Calculated properties

## Cs2SiF2Br2Cl2 in Fmmm
DD-RSH-CAM results
calculated energy gap: 7.4 eV

## SrRhBi (010) surface in P2_1/m, 6.8 Å thick film
HSEsol results
calculated energy gap: 0.0 eV

## MnRu15Si8 in Cm
MS-PBEl results
density of states within about 0.4 eV of the Fermi energy: 0.706 states/eV per atom
spin polarization near EF: -1.14 %
largest single-site spin moment (m_max): 2.954 Bohr magnetons

## NbCu2 in P6_3/mmc
DFT (LDA) results
density of states within about 0.4 eV of the Fermi energy: 1.099 states/eV per atom

## YLuNb2O8 in P2, neutral missing Nb atom (VNb) (site 2 of 2), 24 atoms per supercell
DFT (r2SCAN) results
largest displacement of a host atom: 0.188 Å

## Sr3Al2Ge4 in C2/m, Tl substituting for Al, 1 in 6
hybrid DFT (HSE06) results
remark: doubtful: it includes the strain energy of another functional's geometry
energy of substitution: 1.0 eV

## PtCuAl6 in P4/mmm, neutral Al antisite on the Pt site (AlPt), 32-atom cell, chemical potentials of the pure elements
DFT (r2SCAN) results
formation energy E_f: 2.2 eV

## Sc4RuCo (100) surface in I422, 15.6 Å thick film
hybrid DFT (HSE06) results
density of states within about 0.2 eV of the Fermi energy: 0.623 states/eV per atom

## MgCd7Se4Te4 in Cm, intermediate pair
DFT (PBEsol) results
remark: doubtful: the cells may differ in a second way, such as a distortion that only some of them made, so their differences needn't come from the stated change
energy change ΔE on forming the pair from isolated defects: 0.099 eV

## K2CdCl4 in C2/m
DFT (PBEsol) results
G_Hill: 9.14 GPa
VRH Young's modulus: 23.24 GPa
Poisson's ratio (Voigt–Reuss–Hill average): 0.271
isotropic aggregate VP: 3.145 km/s
polycrystalline transverse sound velocity: 1.762 km/s

## W3MoS5Te3 in P1
optB86b-vdW results
calculated max. energy gap near EF: 0.735 eV
calculated occupied-unoccupied gap: 0.735 eV

## Cu3AsTe4 in Pmn2_1
PET-OMat-S (machine-learned potential) results
mean atomic volume: 27 A^3/atom

## Au2In2SnBi (11-20) surface in R3m, 4.6 Å thick film
HSEsol results
remark: doubtful
work function Φ: 4.3 eV

## TiS in P-6m2, substitutional Cu on the Ti site (CuTi), 1 of 18 replaced
DFT (r2SCAN) results
density of states within about 0.4 eV of the Fermi energy: 0.393 states/eV per atom

## SrNi2F6 in C2/m
TM results
total magnetic moment per atom: 0.4 Bohr magnetons per atom

## Pb4Sn3S5Se2 in Cm, substitutional Sb on the Sn site (SbSn) (site 1 of 3), 1 of 9 replaced
DFT (r2SCAN) results
calculated occupied-unoccupied gap: 0.000 eV

## Y2Co3ZnGe4 in C222, substitutional Lu on the Y site (LuY), 1 of 6 replaced
BEEF-vdW results
remark: doubtful
total magnetic moment per cell: 2.359 Bohr magnetons

## Ga2AlPAs2 in Cm
DD-r²SCANH results
calculated max. energy gap near EF: 2.121 eV
calculated occupied-unoccupied gap: 2.121 eV

## Sc8Ta in I4/mmm
DFT (r2SCAN) results
length of lattice vector a: 9.684 Å
c: 4.570 Å
density ρ: 4.189 g/cm3
nearest-neighbor distance averaged over all atoms: 3.087 Å
shortest nearest-neighbor distance: 3.043 Å

## Sc3HfAl8 in Cm, neutral Hf antisite on the Al site (HfAl) (site 2 of 4), 36 atoms per supercell
MS-PBEl results
density of states within about 0.4 eV of the Fermi energy: 0.550 states/eV per atom

## CaPdAlSi2 in I-4m2
DFT (LDA) results
remark: doubtful: it includes the strain energy of another functional's geometry
E_f: -0.7 eV/atom

## Sr8Ca2B6PN11 in P4mm
DFT (PBEsol) results
density of states within about 0.4 eV of the Fermi energy: 0.286 states/eV per atom

## In3GaAl4As8 in Cm, neutral Ga antisite on the As site (GaAs) (site 2 of 8), 32 atoms per supercell
DFT (r2SCAN) results
average outward breathing displacement of the defect's nearest neighbours: 0.027 Å
largest displacement of a host atom: 0.125 Å

## CoNi4 in C2/m
vdW-DF2 results
total magnetic moment per atom: 0.8 Bohr magnetons per atom